Simulation summary

Within SevenNet-l3i5 (machine-learned potential), Sc2S [P4/nmm, tetragonal] is found to have an energy of formation of -1.23 eV/atom.

Nb2Au [P4/nmm, tetragonal] was studied in DFT-LDA (remark: doubtful: it includes the strain energy of another functional's geometry), where its energy of formation equals -0.11 eV/atom.

Mn3SiGe [R-3m] was studied in SCAN+rVV10 (remark: doubtful: it includes the strain energy of another functional's geometry), where its energy of formation equals -0.14 eV/atom.

Cs2TaBr3ClI2 [Fmm2, orthorhombic] was studied in HSE06 hybrid DFT, where its energy of formation equals -1.42 eV/atom.

Within r2SCAN+rVV10, Sn2InSbSe5 [Cmc21] is found to have an energy of formation of -0.45 eV/atom.

Within HSE06 hybrid DFT, Na3LaCl6 [R-3, rhombohedral] is found to have an energy of formation of -2.19 eV/atom.

Within r2SCAN meta-GGA, Rb2TcCl2Br4 [I4/mmm, tetragonal] is found to have an energy of formation of -1.35 eV/atom.

Within SevenNet-l3i5 (machine-learned potential), Pd25Ge9 [P-3] is found to have an energy of formation of -0.46 eV/atom.

Mg2C [Fm-3m] was studied in DFT (PBEsol), where its energy of formation equals 0.24 eV/atom.

Within HSE06 hybrid DFT, MgIrGe [P4/nmm, tetragonal] (remark: doubtful: it includes the strain energy of another functional's geometry) is found to have an energy of formation of -0.54 eV/atom.

Within r2SCAN meta-GGA, Ti3NiAl6 [Amm2] is found to have an energy of formation of -0.34 eV/atom.

Sb6SSe3Te5 [Cm, monoclinic] was studied in rVV10, where its energy of formation equals -0.18 eV/atom.

Mg2Zn3S4Se [Imm2, orthorhombic] was studied in r2SCAN meta-GGA, where its energy of formation equals -1.21 eV/atom.

Within r2SCAN meta-GGA, Zr4Ag [I4/mmm, tetragonal] (remark: doubtful: it includes the strain energy of another functional's geometry) is found to have an energy of formation of -0.03 eV/atom.

Within r2SCAN meta-GGA, MoCoGe4 [Pmc2_1, orthorhombic] is found to have an energy of formation of 0.03 eV/atom.

Ta3MoIr8Co4 [Cm, monoclinic] was studied in DFT (PBEsol), where its energy of formation equals -0.46 eV/atom.

Within optPBE-vdW, RbAgO2 [Cmcm] is found to have an energy of formation of -0.86 eV/atom.

BeAs2 [C2/c, monoclinic] was studied in r2SCAN meta-GGA, where its energy of formation equals -0.24 eV/atom.

Within DFT (PBEsol), CaMgTe2O8 [P-3m1] is found to have an energy of formation of -1.58 eV/atom.

Within DFT-LDA, MgAl2SnO6 [R3] is found to have an energy of formation of -2.91 eV/atom.

Within DFT (PBEsol), BaIrIn2 [Cmcm, orthorhombic] is found to have an energy of formation of -0.39 eV/atom.

Within DFT (PBEsol), ScAuAg [I4mm] is found to have an energy of formation of -0.63 eV/atom.

InAu3Sn3 [R-3, rhombohedral] was studied in SCAN+rVV10 (remark: doubtful: it includes the strain energy of another functional's geometry), where its energy of formation equals -0.14 eV/atom.

Within PET-OMAD-S (machine-learned potential), Sn5Se5S [C2/m, monoclinic] is found to have an energy of formation of -0.41 eV/atom.